DFT results

According to DFT (r2SCAN), Hg₃Zn₅S₅Se₃ (P3m1) (+1.2% biaxial strain in the (0001) plane) has a lattice parameter a of 4.037 Å, a unit cell dimension c of 26.47 Å, a calculated density of 5.893 g cm⁻³, an average nearest-neighbour interatomic distance of 2.423 Å, a shortest Se–X distance (X in the first shell) of 2.438 Å and a longest Se–neighbour distance in the first coordination sphere of 2.632 Å.

At the DFT (r2SCAN) level, AuSn (P-6m2) (on the lattice of AuAl) shows a density of states within about 0.2 eV of the Fermi energy of 0.445 states/eV per atom.

At the HISS+SOC level, RbSrCO₃F (P6̄m2) shows a theoretical smallest valence-to-conduction band gap at the same k-point of 6.884 eV.

According to DFT (r2SCAN), A15 Cr₃Ge (-3% biaxial strain in the (001) plane) has a density of states within about 0.2 eV of the Fermi energy of 0.696 states/eV per atom and a mean in-plane normal stress in the tension-positive convention of -18.53 GPa.

At the SevenNet-l3i5+D3(BJ) (machine-learned potential) level, In₄GaP₂Sb₃ (R3m) (-2% biaxial strain in the (0001) plane) shows a frequency of the lowest Γ-point optical mode (negative values denote imaginary frequencies) of 16.89 cm⁻¹.

According to optB88-vdW, iridium pernitride (P2₁/c) has a theoretical smallest valence-to-conduction band gap at the same k-point of 1.053 eV.

According to DFT-PBEsol, Rh₂CuAl (Fm3̄m) has a frequency of the lowest Γ-point optical mode (negative values denote imaginary frequencies) of 182.0 cm⁻¹.

At the DFT (r2SCAN) level, NbMnGa (I4mm) (remark: doubtful: it relaxed to a cell whose proportions differ from the given one's by over 8%) shows a volume per atom of 15.4 Å³ per atom.

At the DFT (LDA) level, Hf4NiAl (I422) shows a theoretical energy gap of 0.00 eV.

At the DFT-PBEsol level, SrMo₂SiGeC (P4mm) shows a volume per atom of 16.5 Å³ per atom.

According to DFT-PBEsol, MoIr₅ (Cmmm) has a density of states within about 0.2 eV of the Fermi energy of 0.727 states/eV per atom, a Hill shear modulus of 229.9 GPa, a polycrystalline Young's modulus (Hill) of 571.4 GPa, an isotropic Poisson ratio (VRH) of 0.243, a longitudinal sound velocity v_l (polycrystalline) of 5.730 km/s and a polycrystalline transverse sound velocity of 3.340 km/s.

At the HSE12s level, SrCaRh4Sn4 (Cmmm) (+3% uniaxial strain along [001]) shows a theoretical energy gap of 0.00 eV.